Crystal & Symmetry & System & Functional & Remark & Griffith K_Ic for the least tough crack-front direction [MPa m^0.5] & Maximum Griffith mode-I fracture toughness over crack-front directions [MPa m^0.5] \\
\hline
ZrC & Fm-3m & cleavage on the (210) plane & r²SCAN & this method missed its lab check; leaves out plastic flow and lattice trapping & 1.42 & 1.43 \\